We ran r2SCAN+rVV10 on MgPd(110) on top of Mo₂N(101) and found that its closest atomic contact across the interface is 2.47 angstrom and its contact potential difference is 0.48 eV. We ran r2SCAN on a PdGa₅ contact on CdSe(101̄0) and found that its interfacial energy per unit area (γ_int) is 0.36 J/m^2. We ran r2SCAN+rVV10 with HSE06 band edges on TiS₃ monolayer supported on Rh(111) (remark: the sheet didn't stay whole; this method failed a lab check: a barrier's change between two contacts, against spectra) and found that its Schottky barrier height for electrons is 0.202 eV and its Schottky barrier height for holes is 0.913 eV. When SrTiO₃(110) on top of CaP(101̄0) is calculated with r2SCAN+rVV10, the work of separation is 1.24 J/m^2, the closest atomic contact across the interface is 1.68 angstrom and the interfacial dipole is 1.40 eV. We ran r2SCAN with HSE06 band edges on a TiSi contact on H-terminated diamond(100) (remark: this method failed its lab check) and found that its Schottky barrier height for electrons is 4.84 eV and its Schottky barrier height for holes is 0.45 eV. We ran r2SCAN+rVV10 with HSE06 band edges on NbP(101) on a hexagonal MoTe₂(0001) substrate (remark: this method failed a lab check: a barrier's change between two metals on one substrate) and found that its Schottky barrier height for electrons is 0.34 eV and its Schottky barrier height for holes is 0.87 eV. We ran r2SCAN with HSE06 band edges on the largely disordered AlZn–Al₂O₃ interface, with 2 O/nm² at the interface (remark: a learned potential made the glass; doubtful) and found that its Schottky barrier height for holes is 4.819 eV. When the AlGaAs₂(100) [zincblende (110)]/TiPtGe(100) heterojunction is calculated with r2SCAN+rVV10 with HSE06 band edges, the valence band offset Ev(film) − Ev(substrate) is -0.30 eV and the conduction band offset Ec(film) − Ec(substrate) is -0.05 eV. We ran r2SCAN on substitutional Mn on the Al or Ga site at the AlAs/GaAs(001) heterointerface (1.56×10¹⁴ cm⁻²) and found that its energy of segregation to the interface from within GaAs is 0.03 eV, its energy of segregation to the interface from within AlAs is -0.09 eV and its partition energy in AlAs relative to GaAs is 0.12 eV. When P63/m Si3N4(10-10) on Cmc21 BaZnF4(110) is calculated with r2SCAN+rVV10 with HSE06 band edges, the valence band offset Ev(film) − Ev(substrate) is 1.75 eV and the conduction band offset Ec(film) − Ec(substrate) is 0.38 eV. When GaN covered by TiZnO₃ is calculated with r2SCAN with hybrid band edges (remark: a learned potential made the glass), the valence band offset (hole barrier) is 0.695 eV. When monolayer PdS2 on Au(110) is calculated with r2SCAN+rVV10 with HSE06 band edges (remark: this method failed a lab check: a barrier's change between two contacts, against spectra), the Schottky barrier height for electrons is 0.499 eV and the Schottky barrier height for holes is 1.738 eV. We ran a dielectric-dependent hybrid + spin-orbit coupling on β-Al0.25Ga1.75O3/β-Ga2O3 on β-Al0.75In0.25GaO3(−201) (remark: this method failed a lab check: barrier for holes) and found that its valence band offset Ev(first layer) − Ev(second layer) is -0.019 eV. When amorphous SiO₂/largely crystalline HfO₂ with a layer of Pm-Pb oxide containing 75% Pm and 25% Pb is calculated with r2SCAN with HSE06's opening (remark: a learned potential made the glass; 4f levels left out), the computed slab band gap is 4.545 eV. When an IrTe₂ contact on Ge(110) is calculated with r2SCAN, the interfacial energy per unit area (γ_int) is 0.19 J/m^2. We ran r2SCAN+rVV10 with HSE06 band edges on a PtSSe/MoS₂ heterobilayer (remark: this method failed a lab check: barrier for holes) and found that its valence band offset Ev(bottom layer) − Ev(top layer) is -0.210 eV.